{"formula": "Sc₄AsTeSe₃", "sg": "P1̄", "case": "P-1 order with 44% unlike pairs", "xc": "DFT-PBEsol", "atomic volume [A^3/atom]": 22.5}
{"formula": "Ga₆AlN₂As₅", "sg": "Cm", "xc": "DFT-HSE06", "calculated direct gap Eg,dir [eV]": 0.870}
{"formula": "Y2Ga4ScAlN8", "sg": "Amm2", "xc": "HSE06+BSE", "optical reflectivity at a wavelength of 589 nm [%]": 19.59, "real part of the complex refractive index at 589 nm": 2.588}
{"formula": "MnZrO₃", "sg": "R3c", "case": "+1.5% biaxial strain in the (0001) plane, other dimensions held", "xc": "MS2", "largest local magnetic moment (spin contribution) [Bohr magnetons]": 4.457}
{"formula": "HfZrS₂Te₂", "case": "two-dimensional crystal, +1.5% uniaxial strain in its plane, at right angles to a shortest lattice vector, other dimensions held", "xc": "CHGNet 0.3.0 (machine-learned potential)", "strain energy [meV per atom]": 0.607, "uniaxial membrane stress (negative in compression) [N/m]": 0.312}
{"formula": "CaH2", "sg": "Fm-3m", "case": "+1% biaxial strain in the (001) plane, other dimensions held", "xc": "DFT-PBEsol", "strain energy [meV per atom]": 0.722, "average in-plane stress (σxx + σyy)/2 (tensile > 0) [GPa]": 1.129}
{"formula": "Ca2Cu2AsSb", "sg": "P-6m2", "xc": "DFT-PBEsol", "atomic volume [A^3/atom]": 20.9}
{"formula": "Cs2TlCrF6", "sg": "Fm-3m", "xc": "DFT-HSE06", "density [g/cc]": 5.314, "⟨dNN⟩ [angstrom]": 2.275, "cell length a [angstrom]": 9.264, "average nearest-neighbor distance at the 6-coordinate Tl site [angstrom]": 2.712}
{"formula": "In₃AuAl₃Ge₂", "sg": "P6̄2m", "xc": "r2SCAN+SOC", "calculated bandgap [eV]": 0.00}
{"formula": "La₄Au₃Pb", "sg": "Pmm2", "xc": "DFT-HSE06", "atomic volume [A^3/atom]": 29.5}
{"formula": "V2Mn3Au", "sg": "P63/mmc", "case": "on the lattice of Nb2Mn3Au", "xc": "AM05", "calculated bandgap [eV]": 0.00}
{"formula": "Ga₄Al₂As₃Sb₃", "sg": "P3m1", "xc": "SG4", "atomic volume [A^3/atom]": 25.6}